{"formula": "Sc2PdAuAg2", "sg": "Amm2", "xc": "RPA@r2SCAN", "E_mix (ref. ScAuAg and ScPdAg, both I4mm) [meV per atom]": 0.798}